Relaxed structures from a DFT study of a Si vacancy near the interface of SiO2 on 4H-SiC(11-20)

They can include metastable forms and reference structures, such as a clean host or a free molecule. Learned potentials proposed many of the starting structures, and made any amorphous part.

A periodic cell (C80H4O57Si105, charge -2), relaxed in r2SCAN:
246
Lattice="10.6618 0 0 0 10.0772 0 0.455 0.5969 26.1351" pbc="T T T"
C 8.089 2.131 0.518
Si 2.792 0.17 0.626
C 2.808 2.094 0.582
C 6.405 9.535 0.614
Si 8.106 0.227 0.718
Si 4.556 5.203 0.722
C 4.539 7.094 0.653
C 10.036 7.237 0.736
Si 6.332 7.639 0.663
Si 1.004 2.651 0.779
Si 6.314 2.742 0.773
C 0.917 4.546 0.773
C 6.321 4.613 0.804
Si 9.904 5.366 0.792
C 1.073 9.53 0.755
Si 1.161 7.684 0.891
Si 0.113 0.187 2.232
Si 5.436 0.168 2.169
Si 3.684 2.686 2.194
Si 9.005 2.748 2.153
C 3.668 4.569 2.232
C 7.258 7.123 2.208
Si 9.032 7.787 2.24
C 3.662 9.632 2.19
C 9.002 9.675 2.224
C 0.104 2.071 2.261
C 5.448 2.055 2.253
C 9.01 4.638 2.265
Si 1.894 5.177 2.295
Si 7.231 5.24 2.311
Si 3.707 7.727 2.257
C 1.969 7.048 2.366
C 2.777 2.075 3.735
C 8.12 2.106 3.722
C 6.346 9.63 3.714
Si 2.788 0.184 3.755
Si 8.115 0.214 3.769
Si 0.996 2.699 3.806
Si 6.336 2.708 3.797
C 0.989 4.579 3.81
C 6.34 4.594 3.796
Si 4.567 5.211 3.792
Si 9.883 5.228 3.824
C 4.602 7.114 3.767
C 9.901 7.133 3.778
Si 1.021 7.734 3.83
Si 6.371 7.746 3.769
C 1.015 9.625 3.761
Si 0.122 0.185 5.32
Si 5.454 0.19 5.288
C 0.116 2.075 5.329
C 5.45 2.071 5.309
Si 3.678 2.706 5.298
Si 8.999 2.72 5.317
C 3.647 4.591 5.298
C 8.999 4.6 5.341
Si 1.893 5.216 5.339
C 1.912 7.113 5.338
C 7.245 7.122 5.291
Si 3.692 7.735 5.314
Si 9.01 7.748 5.328
C 3.678 9.625 5.283
C 9.004 9.643 5.3
Si 7.214 5.227 5.385
Si 2.796 0.178 6.84
C 2.79 2.071 6.832
C 8.114 2.09 6.849
C 6.246 4.561 6.758
C 4.574 7.113 6.829
C 9.92 7.122 6.842
C 1.021 9.625 6.847
C 6.338 9.635 6.811
Si 8.115 0.193 6.855
Si 1.011 2.707 6.875
Si 6.338 2.747 6.882
C 1.018 4.592 6.864
Si 4.581 5.213 6.854
Si 9.875 5.227 6.901
Si 1.023 7.734 6.871
Si 6.366 7.718 6.851
C 7.272 7.255 8.336
C 5.453 2.055 8.399
C 10.793 2.07 8.411
Si 3.688 2.692 8.378
Si 8.995 2.743 8.405
C 3.678 4.573 8.384
C 9.164 4.559 8.429
Si 1.913 5.205 8.41
C 1.919 7.106 8.397
Si 3.701 7.719 8.37
Si 9.01 7.715 8.379
C 3.684 9.61 8.374
C 9.033 9.634 8.379
Si 5.465 10.246 8.373
Si 10.793 10.263 8.394
C 2.793 2.054 9.909
C 8.122 2.053 9.934
Si 1.02 2.699 9.95
Si 6.348 2.691 9.939
Si 4.63 5.179 9.896
Si 9.917 5.21 9.92
C 4.601 7.081 9.887
C 9.935 7.108 9.922
Si 1.033 7.727 9.93
Si 6.39 7.688 9.871
C 1.021 9.62 9.934
C 6.348 9.607 9.92
Si 2.798 10.24 9.914
Si 8.126 10.243 9.91
C 1.053 4.581 9.97
C 6.301 4.484 10.052
Si 3.683 2.674 11.435
Si 7.267 5.179 11.417
C 7.291 7.084 11.432
Si 3.719 7.693 11.412
Si 9.053 7.722 11.445
C 5.442 2.026 11.504
C 10.778 2.074 11.518
Si 9.005 2.688 11.456
C 3.704 4.554 11.468
C 9.05 4.57 11.47
Si 1.948 5.201 11.483
C 1.94 7.096 11.464
C 3.683 9.584 11.455
C 9.013 9.611 11.456
Si 5.449 10.232 11.454
Si 10.786 10.253 11.47
C 2.74 2.023 12.922
C 4.661 7.021 12.898
Si 6.399 7.716 12.934
C 8.089 2.035 13.002
Si 6.334 2.678 13.033
C 6.395 4.558 13.042
Si 4.618 5.142 12.991
Si 9.955 5.219 12.969
C 9.962 7.103 13.007
Si 1.08 7.733 13.003
C 1.006 9.61 13.015
C 6.317 9.606 12.992
Si 2.774 10.22 12.982
Si 8.091 10.215 12.98
Si 1.024 2.717 13.061
C 1.088 4.613 13.065
Si 3.575 2.584 14.437
Si 8.977 2.721 14.44
Si 3.868 7.666 14.387
C 9.048 4.601 14.494
Si 7.293 5.284 14.502
C 7.272 7.146 14.503
C 2.084 7.196 14.535
Si 9.03 7.691 14.522
C 3.732 9.508 14.479
C 8.995 9.547 14.471
Si 10.703 10.207 14.509
C 5.362 2.027 14.572
C 10.721 2.026 14.593
C 3.734 4.489 14.595
Si 1.999 5.313 14.599
Si 5.46 10.208 14.572
H 8.501 9.925 15.373
H 2.883 2.078 15.641
O 4.763 7.252 15.739
O 0.974 5.053 15.845
O 3.068 9.47 15.812
O 6.203 9.454 15.845
O 5.486 2.687 15.89
O 6.447 5.008 15.887
Si 10.026 5.307 15.915
O 9.708 6.918 15.864
Si 1.792 8.4 15.946
O 0.568 9.461 15.873
O 8.45 2.336 15.974
O 0.341 2.418 16.01
Si 4.999 4.278 15.979
Si 6.302 7.806 15.958
Si 9.684 2.805 16.94
O 9.615 4.423 17.234
O 1.663 7.608 17.349
O 4.361 4.609 17.426
O 6.936 7.48 17.434
O 9.665 2.066 18.35
Si 1.729 7.795 18.939
Si 7.162 8.119 18.909
Si 4.557 4.284 18.979
O 8.605 8.874 18.98
O 3.305 8.042 19.227
O 5.861 9.061 19.153
O 3.989 2.825 19.302
O 6.122 4.315 19.362
O 0.63 8.919 19.359
O 3.719 10.44 19.622
O 1.401 6.474 19.832
Si 9.312 2.116 19.916
O 3.761 5.335 19.893
Si 4.409 9.028 19.856
Si 9.833 9.211 20.005
O 7.192 7.083 20.147
O 7.761 2.449 20.182
Si 3.299 1.748 20.252
O 1.705 1.982 20.257
O 9.688 0.665 20.474
O 10.169 3.213 20.734
Si 6.869 3.698 20.659
Si 2.473 5.708 20.787
Si 0.991 2.98 21.312
O 7.735 4.87 21.337
O 1.76 4.397 21.387
O 9.726 8.403 21.391
O 4.596 8.654 21.417
Si 7.171 6.357 21.593
O 3.714 1.782 21.809
O 5.789 3.26 21.755
O 3.016 6.619 22.018
O 5.652 6.364 22.166
Si 4.406 7.377 22.393
Si 4.994 2.217 22.68
O 8.107 7.013 22.732
O 1.007 2.308 22.792
Si 8.985 8.366 22.823
O 5.906 0.938 22.98
O 7.988 9.596 23.115
Si 7.196 0.678 23.928
O 8.076 2.045 23.92
O 4.397 7.906 23.91
O 4.521 2.911 24.041
O 10.033 3.784 24.041
O 10.127 8.296 23.968
Si 0.85 3.147 24.171
O 2.218 4.031 24.328
O 7.589 4.579 24.424
Si 8.636 3.32 24.758
Si 3.626 3.679 25.135
Si 3.952 8.365 25.39
Si 10.289 8.994 25.417
O 6.467 10.484 25.372
O 4.306 5.111 25.521
Si 7.754 5.808 25.508
O 7.435 7.433 25.453
O 0.95 9.975 25.524
O 3.859 10.005 25.474
O 9.13 10.128 25.517
O 0.749 2.467 25.636
H 6.008 2.902 25.735
O 9.366 5.665 25.677
O 2.458 7.762 25.696
H 1.9 5.541 26.04

A periodic cell (C80H4O57Si105, charge -2), relaxed in r2SCAN:
246
Lattice="10.6618 0 0 0 10.0772 0 0.455 0.5969 26.1351" pbc="T T T"
C 8.082 2.094 0.544
Si 2.782 0.13 0.644
C 2.8 2.056 0.601
C 6.396 9.496 0.641
Si 8.098 0.186 0.744
C 4.529 7.054 0.679
Si 6.323 7.599 0.698
Si 0.993 2.609 0.8
Si 6.306 2.702 0.807
C 0.904 4.503 0.818
Si 4.544 5.165 0.764
C 10.024 7.194 0.768
C 1.063 9.486 0.776
C 6.311 4.573 0.866
Si 9.892 5.322 0.855
Si 1.151 7.64 0.917
Si 5.425 0.128 2.195
Si 3.672 2.646 2.217
Si 8.996 2.707 2.179
C 7.244 7.082 2.248
C 3.651 9.592 2.209
C 8.993 9.627 2.247
Si 0.104 0.141 2.254
C 0.096 2.025 2.281
C 5.437 2.015 2.283
C 3.654 4.528 2.27
C 9 4.596 2.335
Si 1.877 5.133 2.343
Si 3.692 7.687 2.281
Si 9.023 7.738 2.28
Si 7.221 5.198 2.378
C 1.956 7.004 2.394
C 8.111 2.056 3.728
C 6.333 9.593 3.744
Si 2.776 0.143 3.772
Si 8.109 0.164 3.79
C 2.77 2.034 3.755
Si 0.985 2.652 3.831
Si 6.334 2.666 3.82
Si 4.545 5.174 3.831
C 4.584 7.075 3.794
C 9.889 7.078 3.817
Si 6.356 7.706 3.805
C 1.006 9.577 3.78
C 0.979 4.529 3.862
C 6.317 4.553 3.879
Si 9.87 5.177 3.925
Si 1.004 7.684 3.86
Si 0.107 0.133 5.336
Si 5.449 0.154 5.316
C 0.107 2.025 5.347
C 5.45 2.063 5.343
Si 3.668 2.67 5.315
Si 8.989 2.677 5.317
C 3.641 4.553 5.346
C 7.229 7.08 5.328
Si 3.662 7.698 5.332
C 3.669 9.59 5.3
C 8.997 9.575 5.31
C 8.982 4.541 5.443
Si 1.846 5.164 5.41
Si 7.24 5.186 5.436
C 1.887 7.063 5.371
Si 9.008 7.67 5.38
C 2.794 2.031 6.837
C 8.089 1.991 6.8
C 4.551 7.085 6.845
C 6.332 9.573 6.841
Si 2.776 10.22 6.846
Si 8.103 10.208 6.84
Si 1.017 2.661 6.889
Si 6.365 2.727 6.885
C 0.986 4.524 6.947
Si 4.573 5.196 6.878
C 9.869 7.022 6.905
Si 0.965 7.661 6.898
Si 6.328 7.68 6.871
C 1.004 9.566 6.857
C 6.364 4.652 7.015
Si 9.743 4.955 7.32
Si 9.086 2.749 8.218
C 7.029 5.304 8.34
C 0.165 1.996 8.412
C 5.462 2.061 8.383
Si 3.69 2.685 8.366
C 3.691 4.567 8.394
Si 1.922 5.183 8.415
C 7.181 6.932 8.372
C 1.914 7.086 8.411
Si 3.679 7.72 8.374
Si 8.983 7.657 8.393
C 3.681 9.608 8.376
C 8.99 9.578 8.373
Si 5.46 10.245 8.368
Si 10.782 10.209 8.393
C 6.425 4.681 9.73
C 8.165 2.133 9.833
Si 10.008 5.296 9.755
C 2.808 2.064 9.9
Si 1.033 2.695 9.931
Si 6.398 2.77 9.852
Si 4.624 5.223 9.88
C 4.583 7.113 9.895
C 9.946 7.172 9.944
Si 1.042 7.745 9.935
Si 6.36 7.719 9.868
C 1.032 9.624 9.937
C 6.363 9.627 9.893
Si 2.799 10.256 9.906
Si 8.136 10.289 9.871
C 1.094 4.575 9.968
C 9.077 4.621 11.328
Si 7.303 5.248 11.319
C 5.489 2.116 11.428
Si 3.704 2.708 11.403
Si 9.033 2.74 11.375
C 3.741 4.582 11.445
C 7.3 7.142 11.409
Si 3.719 7.736 11.412
Si 9.066 7.784 11.434
C 3.702 9.629 11.446
C 9.016 9.672 11.432
Si 5.47 10.288 11.414
C 10.794 2.102 11.499
Si 1.976 5.221 11.461
C 1.953 7.118 11.461
Si 10.796 10.283 11.455
C 2.764 2.061 12.894
C 8.113 2.091 12.938
C 6.42 4.61 12.928
Si 9.976 5.265 12.875
C 4.673 7.065 12.886
Si 6.406 7.771 12.91
Si 6.365 2.73 12.98
Si 1.043 2.752 13.033
C 1.107 4.648 13.032
Si 4.638 5.187 12.958
C 9.971 7.147 12.981
Si 1.091 7.768 12.988
C 1.021 9.645 13
C 6.327 9.666 12.962
Si 2.788 10.259 12.969
Si 8.105 10.273 12.95
Si 3.598 2.622 14.406
Si 8.998 2.766 14.381
C 9.067 4.643 14.408
Si 7.316 5.331 14.413
Si 3.88 7.705 14.377
C 9.006 9.593 14.442
C 5.389 2.072 14.529
C 2.096 7.233 14.521
C 7.282 7.192 14.468
Si 9.04 7.735 14.491
C 3.746 9.549 14.467
Si 10.717 10.245 14.49
Si 5.476 10.251 14.546
C 10.739 2.063 14.564
C 3.756 4.526 14.564
Si 2.012 5.35 14.569
H 8.512 9.967 15.346
H 2.909 2.113 15.61
O 4.779 7.287 15.725
O 6.468 5.022 15.787
O 0.981 5.083 15.808
O 9.714 6.953 15.827
O 3.081 9.505 15.8
O 6.222 9.492 15.816
O 8.451 2.381 15.909
O 5.495 2.714 15.859
Si 5.022 4.308 15.945
Si 10.032 5.343 15.852
Si 6.317 7.843 15.935
Si 1.803 8.436 15.934
O 0.577 9.495 15.854
O 0.341 2.452 15.986
Si 9.671 2.844 16.896
O 9.596 4.464 17.166
O 1.678 7.642 17.336
O 4.419 4.632 17.407
O 6.947 7.505 17.41
O 9.633 2.119 18.314
Si 1.735 7.801 18.931
Si 7.168 8.113 18.901
Si 4.571 4.288 18.964
O 8.61 8.869 18.986
O 3.306 8.054 19.236
O 5.866 9.049 19.16
O 3.975 2.839 19.28
O 6.129 4.3 19.373
O 0.632 8.914 19.36
O 3.747 10.452 19.622
O 1.409 6.467 19.807
Si 9.318 2.135 19.89
O 3.772 5.346 19.868
Si 4.416 9.032 19.867
Si 9.838 9.217 20.005
O 7.196 7.058 20.123
Si 3.307 1.758 20.245
O 7.769 2.443 20.19
O 1.711 1.975 20.257
O 9.709 0.682 20.428
O 10.182 3.225 20.709
Si 6.874 3.687 20.673
Si 2.483 5.709 20.766
Si 0.997 2.983 21.305
O 7.737 4.863 21.345
O 1.778 4.395 21.369
O 9.732 8.438 21.407
O 4.596 8.661 21.43
Si 7.171 6.352 21.581
O 3.719 1.794 21.804
O 5.802 3.245 21.773
O 3.018 6.619 22
O 5.652 6.365 22.153
Si 4.404 7.373 22.396
Si 4.992 2.209 22.694
O 8.106 7.013 22.715
O 0.999 2.321 22.789
Si 8.981 8.363 22.834
O 5.889 0.922 23.007
O 7.977 9.585 23.136
O 8.06 2.023 23.949
O 4.385 7.873 23.923
Si 7.18 0.657 23.956
O 10.112 8.265 23.988
O 4.511 2.901 24.052
O 10.018 3.761 24.066
Si 0.84 3.133 24.186
O 2.209 4.017 24.354
O 7.575 4.553 24.47
Si 8.627 3.292 24.792
Si 3.616 3.652 25.159
Si 3.941 8.323 25.41
Si 10.274 8.95 25.445
O 6.457 10.448 25.4
O 7.43 7.389 25.492
O 0.938 9.929 25.548
O 3.848 9.963 25.494
O 9.118 10.088 25.542
O 0.746 2.435 25.644
O 4.301 5.078 25.559
Si 7.745 5.767 25.568
O 9.354 5.608 25.742
O 2.449 7.718 25.72
H 5.997 2.874 25.767
H 1.881 5.511 26.088

A periodic cell (C80H4O57Si105, charge -2), relaxed in r2SCAN:
246
Lattice="10.6618 0 0 0 10.0772 0 0.455 0.5969 26.1351" pbc="T T T"
C 8.074 2.133 0.545
Si 2.774 0.17 0.638
C 2.794 2.097 0.598
C 6.389 9.535 0.642
Si 8.088 0.228 0.743
C 4.518 7.095 0.676
Si 6.312 7.639 0.713
Si 0.989 2.653 0.795
Si 6.3 2.744 0.806
C 0.902 4.549 0.806
Si 4.542 5.206 0.76
Si 9.888 5.369 0.831
C 10.01 7.24 0.77
C 1.053 9.531 0.771
C 6.309 4.615 0.869
Si 1.14 7.686 0.914
Si 0.094 0.188 2.249
Si 5.418 0.166 2.192
Si 3.667 2.687 2.214
Si 8.989 2.75 2.176
C 3.642 9.635 2.204
C 8.982 9.677 2.247
C 0.087 2.072 2.278
C 5.432 2.057 2.282
C 3.655 4.57 2.269
C 8.996 4.64 2.306
Si 1.88 5.18 2.327
C 7.229 7.127 2.275
Si 3.684 7.73 2.277
Si 9.004 7.789 2.282
Si 7.217 5.245 2.382
C 1.943 7.051 2.393
C 8.101 2.108 3.741
C 6.326 9.633 3.739
Si 2.767 0.184 3.768
Si 8.095 0.213 3.79
C 2.76 2.077 3.751
Si 0.982 2.698 3.822
Si 6.32 2.712 3.824
C 0.987 4.578 3.846
Si 4.547 5.218 3.832
C 4.569 7.116 3.791
C 9.862 7.135 3.826
C 0.993 9.625 3.775
C 6.321 4.601 3.891
Si 9.875 5.235 3.858
Si 0.982 7.735 3.855
Si 6.338 7.749 3.851
Si 0.102 0.182 5.333
Si 5.434 0.203 5.295
C 0.099 2.074 5.34
C 5.429 2.092 5.325
Si 3.66 2.704 5.315
Si 8.987 2.716 5.327
Si 3.638 7.734 5.322
C 3.658 9.627 5.29
C 8.987 9.643 5.313
C 3.668 4.588 5.357
C 8.984 4.601 5.363
Si 1.873 5.221 5.386
C 1.849 7.114 5.366
C 7.202 7.133 5.417
Si 8.964 7.753 5.394
Si 7.213 5.241 5.465
Si 2.78 0.171 6.845
C 2.768 2.069 6.837
C 8.106 2.076 6.849
C 4.499 7.1 6.807
C 6.321 9.681 6.799
Si 8.105 0.191 6.86
Si 0.992 2.705 6.884
Si 6.339 2.716 6.894
C 0.957 4.592 6.904
Si 4.607 5.223 6.903
Si 9.807 5.234 6.936
C 9.815 7.127 6.937
Si 0.961 7.732 6.915
C 1.002 9.622 6.854
Si 6.238 7.792 6.992
C 6.425 4.6 7.061
Si 10.79 0.191 8.394
C 5.44 2.058 8.393
C 10.783 2.08 8.413
Si 3.677 2.687 8.375
Si 8.982 2.709 8.4
C 3.674 4.566 8.386
C 8.812 4.588 8.416
C 7.22 4.902 8.438
Si 1.904 5.21 8.41
C 1.911 7.103 8.398
Si 3.697 7.709 8.37
C 3.685 9.608 8.362
C 9.039 9.671 8.375
Si 5.465 10.252 8.365
Si 8.942 7.778 8.562
Si 6.639 7.667 9.451
C 6.449 4.536 9.779
C 4.684 7.068 9.812
C 6.391 9.592 9.842
C 2.79 2.045 9.897
C 8.13 2.05 9.932
Si 1.019 2.686 9.944
Si 6.36 2.672 9.915
C 1.009 4.566 9.927
Si 4.661 5.2 9.866
Si 9.873 5.209 9.897
Si 1.063 7.717 9.937
C 1.03 9.615 9.924
Si 2.807 10.229 9.9
Si 8.133 10.244 9.901
C 9.996 7.089 9.962
C 7.327 7.066 11.339
Si 3.801 7.675 11.348
Si 3.701 2.654 11.408
Si 9.018 2.678 11.447
C 3.741 4.534 11.414
C 9.055 4.555 11.447
Si 1.964 5.194 11.438
Si 7.281 5.2 11.361
C 2.003 7.086 11.44
Si 9.069 7.705 11.443
C 3.717 9.57 11.418
C 9.033 9.601 11.439
Si 5.491 10.193 11.386
C 5.464 2.019 11.461
C 10.789 2.062 11.509
Si 10.801 10.24 11.459
Si 6.435 7.697 12.84
C 2.762 2.006 12.894
Si 4.635 5.133 12.948
Si 9.98 5.212 12.936
C 4.698 7.006 12.856
C 6.344 9.59 12.942
Si 2.807 10.2 12.949
C 8.107 2.02 12.985
Si 1.047 2.703 13.041
Si 6.353 2.657 12.996
C 6.406 4.537 12.951
C 1.118 4.601 13.025
C 10.002 7.093 12.995
Si 1.122 7.719 12.978
C 1.036 9.596 12.993
Si 8.114 10.199 12.958
Si 3.904 7.649 14.344
Si 3.597 2.565 14.408
Si 8.997 2.707 14.418
Si 7.316 5.275 14.424
C 7.3 7.133 14.441
C 3.762 9.49 14.445
C 9.022 9.534 14.45
C 5.383 2.009 14.536
C 9.068 4.586 14.453
C 2.12 7.181 14.512
Si 9.057 7.678 14.495
Si 5.489 10.186 14.524
Si 10.732 10.191 14.488
C 10.744 2.013 14.574
C 3.757 4.472 14.558
Si 2.024 5.301 14.566
H 8.531 9.912 15.354
H 2.903 2.066 15.612
O 4.796 7.233 15.698
O 0.988 5.038 15.802
O 6.469 4.98 15.803
O 9.718 6.904 15.847
O 0.6 9.444 15.849
O 6.236 9.437 15.797
O 3.102 9.458 15.779
O 5.499 2.663 15.861
Si 5.024 4.259 15.941
Si 10.039 5.296 15.88
Si 6.334 7.788 15.908
Si 1.828 8.387 15.921
O 8.469 2.326 15.951
O 0.359 2.4 15.996
Si 9.7 2.796 16.919
O 9.633 4.414 17.202
O 1.69 7.608 17.333
O 4.411 4.599 17.397
O 6.955 7.466 17.398
O 9.669 2.071 18.337
Si 1.721 7.801 18.924
Si 7.163 8.091 18.883
Si 4.567 4.3 18.96
O 8.596 8.862 18.98
O 5.857 9.022 19.134
O 3.28 8.088 19.244
O 3.941 2.873 19.311
O 0.609 8.909 19.343
O 6.125 4.301 19.369
O 3.798 10.48 19.626
O 3.785 5.387 19.849
O 1.404 6.472 19.812
Si 9.321 2.121 19.904
Si 4.419 9.037 19.86
Si 9.821 9.209 20.001
O 7.193 7.055 20.127
O 7.774 2.454 20.185
Si 3.307 1.761 20.261
O 1.704 1.94 20.276
O 9.685 0.666 20.459
O 10.186 3.216 20.718
Si 6.874 3.694 20.669
Si 2.491 5.714 20.756
Si 1.004 2.977 21.304
O 1.803 4.382 21.342
O 7.732 4.869 21.353
O 9.72 8.421 21.403
O 4.601 8.662 21.423
Si 7.165 6.358 21.587
O 3.709 1.803 21.822
O 5.8 3.251 21.768
O 3.016 6.618 22
O 5.647 6.37 22.165
Si 4.399 7.38 22.394
Si 4.988 2.227 22.698
O 8.091 7.028 22.728
O 1.001 2.34 22.799
Si 8.972 8.377 22.832
O 5.884 0.94 23.014
O 7.976 9.607 23.134
O 4.371 7.898 23.919
Si 7.179 0.679 23.955
O 8.05 2.053 23.952
O 10.102 8.295 23.99
O 4.511 2.933 24.053
O 10.011 3.79 24.062
Si 0.835 3.165 24.184
O 2.204 4.051 24.352
O 7.566 4.588 24.474
Si 8.618 3.326 24.787
Si 3.613 3.688 25.153
Si 3.933 8.36 25.402
Si 10.263 8.991 25.441
O 6.451 10.474 25.4
O 7.428 7.432 25.509
O 0.928 9.97 25.543
O 3.838 10.001 25.488
O 9.11 10.132 25.54
O 0.738 2.475 25.646
O 4.299 5.114 25.558
Si 7.742 5.808 25.565
O 9.354 5.656 25.718
O 2.439 7.76 25.72
H 5.992 2.916 25.765
H 1.881 5.55 26.074

A periodic cell (C80H4O57Si105, charge +1, net moment 1 μB), relaxed in r2SCAN:
246
Lattice="10.6618 0 0 0 10.0772 0 0.455 0.5969 26.1351" pbc="T T T"
C 8.125 2.141 0.522
Si 2.825 0.186 0.617
C 2.847 2.107 0.591
C 6.439 9.55 0.612
Si 8.141 0.24 0.705
Si 4.596 5.217 0.72
C 4.573 7.107 0.658
C 10.072 7.25 0.734
Si 6.364 7.654 0.654
Si 1.044 2.663 0.768
Si 6.354 2.754 0.772
C 0.959 4.56 0.779
C 6.362 4.625 0.818
Si 9.946 5.382 0.774
C 1.106 9.543 0.751
Si 1.196 7.698 0.881
Si 9.044 2.758 2.128
Si 0.147 0.201 2.217
Si 5.468 0.182 2.158
Si 3.721 2.699 2.187
C 3.712 4.583 2.25
C 7.292 7.14 2.216
Si 3.741 7.742 2.244
Si 9.07 7.801 2.221
C 3.695 9.647 2.196
C 9.035 9.688 2.225
C 0.144 2.086 2.264
C 5.484 2.07 2.268
C 9.055 4.649 2.263
Si 1.94 5.193 2.285
Si 7.276 5.255 2.305
C 2.006 7.063 2.369
Si 2.823 0.198 3.745
Si 8.146 0.225 3.748
C 8.154 2.117 3.717
C 6.374 9.652 3.728
C 2.822 2.091 3.751
Si 1.038 2.709 3.792
Si 6.375 2.714 3.788
C 1.056 4.591 3.825
C 6.376 4.602 3.824
Si 4.608 5.229 3.789
Si 9.945 5.242 3.792
C 4.635 7.129 3.776
C 9.941 7.143 3.776
Si 1.061 7.748 3.816
Si 6.4 7.766 3.75
C 1.05 9.638 3.763
Si 0.15 0.195 5.299
Si 5.487 0.201 5.291
C 0.145 2.084 5.324
C 5.495 2.113 5.35
Si 3.709 2.713 5.304
Si 9.036 2.718 5.278
C 9.05 4.604 5.313
Si 1.953 5.231 5.347
Si 7.287 5.248 5.329
C 1.949 7.127 5.348
C 7.28 7.136 5.288
Si 3.724 7.752 5.302
Si 9.048 7.766 5.298
C 3.71 9.643 5.297
C 9.031 9.654 5.295
C 3.747 4.603 5.355
Si 2.807 0.184 6.834
Si 8.138 0.191 6.829
C 2.8 2.078 6.842
C 8.136 2.083 6.828
Si 9.919 5.244 6.834
C 4.606 7.126 6.847
C 9.943 7.131 6.834
Si 6.387 7.724 6.82
C 6.369 9.623 6.84
Si 1.017 2.706 6.861
Si 6.396 2.757 6.887
C 1.04 4.593 6.877
Si 4.658 5.244 6.895
Si 1.049 7.752 6.86
C 1.028 9.642 6.854
C 6.505 4.689 6.986
C 7.465 5.372 8.03
C 8.854 4.684 8.324
C 7.303 6.921 8.3
Si 10.774 0.191 8.383
C 5.465 2.099 8.413
C 10.746 2.104 8.402
Si 3.672 2.684 8.381
Si 8.96 2.754 8.362
C 3.727 4.569 8.412
Si 1.913 5.22 8.41
C 1.929 7.112 8.402
Si 3.707 7.723 8.37
Si 9.038 7.719 8.359
C 3.692 9.618 8.384
C 9.001 9.618 8.374
Si 5.471 10.238 8.375
C 2.764 2.055 9.905
C 8.084 2.092 9.921
Si 0.981 2.691 9.945
C 0.974 4.58 9.923
Si 9.836 5.229 9.879
C 4.604 7.049 9.905
C 9.912 7.111 9.912
Si 6.388 7.63 9.863
Si 1.025 7.732 9.927
C 0.997 9.625 9.926
C 6.35 9.556 9.894
Si 2.776 10.235 9.914
Si 8.106 10.23 9.906
Si 6.301 2.63 9.99
Si 4.532 5.174 9.977
C 8.974 4.556 11.421
C 7.253 7.046 11.424
Si 3.693 7.684 11.439
Si 9.035 7.714 11.448
C 8.979 9.607 11.448
Si 5.43 10.192 11.447
C 5.41 2.03 11.504
C 10.745 2.067 11.509
Si 3.626 2.644 11.451
Si 8.978 2.671 11.467
C 3.658 4.528 11.485
Si 1.876 5.2 11.471
Si 7.205 5.161 11.502
C 1.914 7.089 11.457
C 3.662 9.576 11.45
Si 10.763 10.242 11.474
C 2.704 2.006 12.926
C 4.622 7.003 12.911
C 8.056 2.024 12.995
C 6.33 4.529 13.028
C 1.041 4.601 13.042
Si 4.551 5.13 13.037
Si 9.906 5.216 12.966
C 9.926 7.094 12.994
Si 1.052 7.723 13.016
Si 6.354 7.702 12.954
C 0.974 9.598 13.009
C 6.285 9.595 12.985
Si 2.741 10.202 12.996
Si 8.062 10.202 12.99
Si 6.301 2.646 13.067
Si 0.985 2.701 13.069
Si 3.83 7.652 14.415
Si 3.533 2.56 14.459
Si 8.946 2.704 14.451
C 9.003 4.585 14.471
Si 7.259 5.274 14.507
C 7.235 7.13 14.497
C 2.046 7.181 14.538
Si 8.994 7.68 14.528
C 3.694 9.492 14.486
C 8.963 9.534 14.468
Si 10.674 10.194 14.52
C 5.323 2.006 14.584
C 10.69 2.014 14.593
C 3.684 4.466 14.608
Si 1.955 5.304 14.61
Si 5.422 10.187 14.591
H 8.472 9.91 15.374
H 2.829 2.041 15.645
O 4.738 7.23 15.742
O 0.922 5.023 15.828
O 9.675 6.9 15.845
O 3.037 9.446 15.812
O 6.18 9.433 15.837
O 5.426 2.658 15.898
O 6.401 4.968 15.856
Si 9.979 5.289 15.921
O 0.536 9.442 15.868
O 8.415 2.314 15.966
O 0.301 2.409 15.998
Si 4.951 4.254 16.017
Si 6.275 7.787 15.988
Si 1.755 8.378 15.979
Si 9.646 2.779 16.956
O 9.552 4.402 17.215
O 4.332 4.603 17.446
O 6.939 7.45 17.428
O 1.629 7.571 17.357
O 9.657 2.044 18.354
Si 7.163 8.1 18.921
Si 4.543 4.29 19.016
Si 1.717 7.791 18.96
O 8.605 8.854 18.962
O 5.852 9.032 19.121
O 3.294 8.059 19.193
O 3.974 2.835 19.325
O 0.618 8.922 19.34
O 6.116 4.325 19.359
O 3.748 10.447 19.627
Si 4.409 9.02 19.847
Si 9.303 2.101 19.932
O 3.753 5.359 19.905
O 1.396 6.483 19.864
Si 9.824 9.197 20.001
O 7.754 2.45 20.162
O 7.195 7.074 20.16
Si 3.3 1.74 20.271
O 1.704 1.959 20.268
O 9.664 0.645 20.478
O 10.169 3.193 20.74
Si 6.87 3.7 20.654
Si 2.466 5.708 20.816
Si 0.993 2.966 21.316
O 7.744 4.86 21.341
O 1.76 4.385 21.395
O 9.724 8.381 21.382
O 4.602 8.629 21.401
Si 7.181 6.345 21.607
O 5.788 3.256 21.746
O 3.712 1.778 21.831
O 3.019 6.608 22.05
O 5.662 6.348 22.181
Si 4.418 7.364 22.391
Si 5.005 2.213 22.676
O 1.019 2.301 22.802
O 8.115 7.002 22.752
Si 8.999 8.353 22.82
O 5.919 0.934 22.982
O 8.011 9.589 23.132
Si 7.212 0.677 23.916
O 8.096 2.043 23.927
O 4.433 7.913 23.908
O 10.152 8.292 23.963
O 4.562 2.911 24.053
O 10.062 3.796 24.055
Si 0.877 3.148 24.169
O 2.246 4.034 24.344
O 7.608 4.58 24.439
Si 8.662 3.322 24.74
Si 3.662 3.688 25.125
Si 3.986 8.375 25.375
Si 10.327 9.002 25.396
O 6.496 10.494 25.38
O 4.34 5.117 25.54
Si 7.791 5.819 25.5
O 7.47 7.443 25.463
O 0.994 9.977 25.524
O 3.896 10.014 25.483
O 9.174 10.137 25.524
O 0.779 2.474 25.646
O 9.4 5.678 25.676
O 2.498 7.765 25.704
H 6.032 2.901 25.752
H 1.943 5.553 26.044
